Simulation summary

Within DFT-PBE, ZnFe2La7 (P4/mbm, no. 127) is found to have a V/N of 28.6 Å³/atom. Hf2ZrBa3O9 (P4/mmm, no. 123) (+0.5% biaxial strain in the (001) plane) was studied in DFT-PBEsol, where its average electron effective mass equals 0.51 mₑ. In3Li (Pm-3m, no. 221) (on the lattice of YIn3) was studied in DFT-PBEsol, where its B0 equals 30 GPa. V2Mo2S7Te (P3m1, no. 156) (+2% biaxial strain in the (0001) plane) was studied in PBE+D3(BJ), where its a equals 3.253 Å, its unit cell dimension c equals 23.66 Å, its density equals 4.946 g/cm3, its nearest-neighbor distance averaged over all atoms equals 2.415 Å, its smallest first-neighbour distance of molybdenum equals 2.389 Å and its d_max from Mo to its first coordination shell equals 2.423 Å. MoSi (P213, no. 198) (+2.4% biaxial strain in the (110) plane) was studied in DFT-PBE, where its density equals 6.876 g/cm3, its nearest-neighbor distance averaged over all atoms equals 2.465 Å, its smallest first-neighbour distance of silicon equals 2.443 Å, its d_max from Si to its first coordination shell equals 3.091 Å and its strain component in the direction normal to (110) equals -1.577 %. Ti5Se4 (I4/m) (-1.5% biaxial strain in the (001) plane) was studied in DFT-PBE, where its calculated band gap equals 0.00 eV. Within DFT-PBEsol, CuY (Pm-3m, no. 221) (remark: without LO-TO splitting) is found to have a top zone-centre optical mode of 147 cm⁻¹. Within DFT-PBEsol, Hf2ScAlO7 (C2, no. 5) is found to have a V/N of 12.3 Å³/atom. Within GFN1-xTB (tight binding), SiGe3 (P-6m2, no. 187) (+1% uniaxial strain along [1-100]) is found to have a min. optical phonon freq. at Γ (imag. as negative) of 44.12 cm⁻¹. Within DFT (LDA), antifluorite sodium selenide (Fm-3m, no. 225) (+1% uniaxial strain along [001]) is found to have a total energy per atom referenced to zero strain of 0.318 meV atom⁻¹ and a stress along the uniaxial loading direction (positive for tension) of 0.414 GPa. Within DFT-PBE, a 2D slab of VSSe (on the lattice of MoSSe) is found to have a net magnetization of 0.32 Bohr magnetons per atom. Within DFT (LDA), CuZnMg (Imma, no. 74) (+1.2% uniaxial strain along [100]) is found to have an a of 4.969 Å, a unit-cell parameter b of 4.955 Å, a unit cell dimension c of 6.885 Å, a density of 6.003 g/cm3, a nearest-neighbor distance averaged over all atoms of 2.585 Å and a smallest first-neighbour distance of magnesium of 2.839 Å.